We ran PBEsol on BeZnTe2 (Pmn21) and found that its hole mass (harmonic mean over directions) is 0.284 m_e, its shear modulus (Hill average) is 31.13 GPa, its Young's modulus (Hill average) is 78.52 GPa, its Poisson's ratio (Hill average) is 0.261 and its longitudinal speed of sound in a polycrystal is 4.179 km/s.

We ran PBEsol on AlInN2 (P3m1) and found that its hole mass (harmonic mean over directions) is 0.399 m_e, its shear modulus (Hill average) is 75.63 GPa, its Young's modulus (Hill average) is 196.4 GPa, its elastic constant C11 is 263.4 GPa and its elastic constant C12 is 110.2 GPa.

We ran PBEsol on CdLiRbSeS (C222_1) and found that its hole mass (harmonic mean over directions) is 0.582 m_e, its shear modulus (Hill average) is 12.29 GPa, its Young's modulus (Hill average) is 31.75 GPa, its highest zone-centre vibration of the computed cell is 352.5 cm⁻¹, its energy of mixing from RbLiCdS2 and RbLiCdSe2 in the I-4m2 structure is 2.906 meV/atom and its Poisson's ratio (Hill average) is 0.292.

We ran MN15-L on BiInS2 (R3m) and found that its hole mass (harmonic mean over directions) is 0.876 m_e.

We ran PBEsol on CaBa4Se5 (R-3m) and found that its hole mass (harmonic mean over directions) is 0.530 m_e, its shear modulus (Hill average) is 23.71 GPa, its Young's modulus (Hill average) is 59.88 GPa, its elastic constant C11 is 70.19 GPa and its elastic constant C12 is 23.83 GPa.

When GaAlIn2Te6 (P1) is calculated with PBEsol+D3(BJ), the hole mass (harmonic mean over directions) is 0.205 m_e.

We ran r2SCAN on SnAg2Se2Te (Cmc2_1) (remark: doubtful: the gap is so narrow that the bands may be inverted) and found that its hole mass (harmonic mean over directions) is 0.362 m_e.

When GaSeS (Pmna) is calculated with revTPSS, the hole mass (harmonic mean over directions) is 0.626 m_e.

When Hf3S4Se2 (Cm) is calculated with r2SCAN+D3(BJ), the hole mass (harmonic mean over directions) is 0.345 m_e and the highest zone-centre vibration of the computed cell is 323.6 cm⁻¹.

When ScInAl2N4 (Cm) is calculated with LDA (remark: doubtful), the hole mass (harmonic mean over directions) is 0.692 m_e.

When Al3NP2 (P6_3mc) is calculated with BLYP (remark: doubtful: the gap is so narrow that the bands may be inverted), the hole mass (harmonic mean over directions) is 0.414 m_e.

We ran WC on TlHBr (Immm) and found that its hole mass (harmonic mean over directions) is 0.543 m_e.